First-principles data

According to HSE06 ΔSCF on r2SCAN+rVV10 geometries, a Si atom (in Cl5Si2; bonded to 3 Cl and Si) of reacted Si2Cl6 (split into Cl5Si2 (on O and Zn) and Cl (on Ga)) on InGaZnO4 (amorphous, bare surface) (surface coverage 0.86 nm⁻²) (remark: its lab check passed, but had no case like this; one small patch, and a learned potential made the glass; other products may be lower) has a Si 2p3/2 binding energy (referenced to the vacuum level of the adsorbate-free surface, calibrated to one measured line) of 109.06 eV.

According to PBEsol + Landauer transport, the Σ37 (743)[-111] symmetric tilt grain boundary in CsCl-type RhAl (remark: the same calculation in r2SCAN missed its lab check on pure metals' clean boundaries; may depend on the cell's size) has a RA of 2.80 fΩ m², a ⟨R⟩, average electron reflection probability of 55.0 % and a ballistic Landauer conductance per unit area of 0.1962 ×10¹⁵ S/m².

According to r2SCAN, an O atom (bonded to 3 In; 2.93 Å from the defect) at an O vacancy holding one H (charge +1; as H on metal; the missing O was bonded to 3 In and 1 Zn; nearest metals In at 2.1 Å, In at 2.2 Å, Zn at 2.4 Å, In at 2.8 Å and In at 3.4 Å) in amorphous InGaZnO_x (In/Ga/Zn molar ratio 10/1/1) (remark: such values missed their lab check; a learned potential made the glass) has a C_Q (e²qQ/h) of ¹⁷O of 5.48 MHz and an electric-field-gradient (EFG) asymmetry η of 0.27.

At the LAK level, tetragonal LaNi2Sn2 (space group #129) (cell and coordinates from the r²SCAN meta-GGA) shows a resistivity–mean free path product for transport along a, constant-λ approximation of 11.8 ×10⁻¹⁶ Ω m², a ρ₀λ product along c (constant mean free path approximation) of 17.2 ×10⁻¹⁶ Ω m² and a constant-mean-free-path ρλ (harmonic mean over the three principal axes) of 13.2 ×10⁻¹⁶ Ω m².

According to HSE06, an Al atom (bonded to 5 O at 1.82 to 1.97 Å; 4.7 Å into the amorphous Al2O3 from the interface) in a stack of a-Al2O3 on a-InGa3Zn2O8 (remark: one small model of the interface) has a ground-state IAO charge of Al of 1.31 e.

At the PBEsol + defect scattering theory level, oxygen displaced off-center from the silicon lattice site in orthorhombic HfSi2 (space group #63) (4c Si position, closest atom Si at 2.39 Å) (remark: not checked against measurements) shows a direction-averaged residual resistivity per atomic percent in the dilute limit of 45.7 μΩ cm per at.%.

According to optB88-vdW//rev-vdW-DF2, the reaction CH3C(CH2)C(CH3)CH3* → dmbd* + H* on Ru/Si-terminated CsCl-type RuSi(110) (dmbd: 2,3-dimethylbutadiene) (remark: the same calculation in rev-vdW-DF2 missed its lab check) has an energy barrier for the surface reaction from the adsorbed initial state of 0.70 eV.

According to r2SCAN+rVV10, Si-substituted wurtzite Al0.67Sc0.33N (cation-site fraction 6.25%) with compensating cation vacancies (cation-site fraction 2.08%) (fully relaxed, single Al28Sc16Si3N48 SQS) has a longitudinal wave velocity along the c axis at constant electric displacement of 8.67 km s⁻¹.